rhombohedral LaIrH6 (R-3m), with the lattice vectors of LaCrH6 | PET-OMat-S (machine-learned potential) | G_VRH: 36.16 GPa | VRH-averaged elastic modulus E: 89.83 GPa | elastic constant C11: 124.7 GPa | elastic constant C12: 34.57 GPa | elastic constant C13: 27.54 GPa | elastic constant C33: 98.26 GPa